1. Hf on Zn's site near the interface of amorphous HfO2 on amorphous InGaZn4O7, 1.5 Å into the amorphous InGaZn4O7 from interface 1, at a site bonded to 4 O: DFT-r2SCAN (remark: one site in one model; shallow levels aren't counted; includes a wider rearrangement of the stack) stable charge state across the a-InGaZn4O7 band gap 2 e